Simulation summary

crystal; space group; functional; remark; result; observed
vanadium (321) surface; Im-3m; DFT-r2SCAN; -; surface energy 2.89 J/m2; V (bcc, Im-3m): mean surface energy 2.5 J/m²
junction between K0.5Na0.5TaO3 and SrZr0.75Hf0.25O3 on Ca0.5Pb0.5HfO3(001); -; a dielectric-dependent hybrid+SOC; this method failed a lab check: barrier for electrons; electron barrier from the first layer into the second 1.82 eV; -
FeCo(110) on a FeNi3(110) substrate; -; r²SCAN+rVV10; -; "work of separation 4.49 J/m²; shortest distance across 2.25 Å; contact potential 0.544 eV"; -
CoSi on Ge(001); -; r²SCAN with HSE06 band edges; -; "electron barrier 0.601 eV; hole barrier 0.0516 eV"; -
TaC(100)/PdS2 monolayer; -; r²SCAN+rVV10 with HSE06 band edges; this method failed a lab check: a barrier's change between two contacts, against spectra; "electron barrier 0.653 eV; hole barrier 1.58 eV"; -
ThSe(100) on an Al(100) substrate; -; r²SCAN+rVV10; -; "work of separation 1.33 J/m²; shortest distance across 2.86 Å; contact potential -1.71 eV"; -
TiN(100) on Cu2SiSe3(010); -; r²SCAN+rVV10 with HSE06 band edges; this method failed a lab check: a barrier's change between two metals on one substrate; "electron barrier 0.824 eV; hole barrier 0.589 eV"; -
CoAl(110) on AgAlTe2(103), lattice match 4; -; r²SCAN+rVV10 with HSE06 band edges; this method failed a lab check: a barrier's change between two metals on one substrate; "electron barrier 1.19 eV; hole barrier 0.774 eV"; -